First-principles data

Calculations on WNi3Pt4 (space group #139) with r²SCAN yield a Fermi-level density of states g(EF) in the presence of SOC of 0.93 per eV per atom and a binding energy per atom relative to free atoms (SOC included) of 5.40 eV/atom.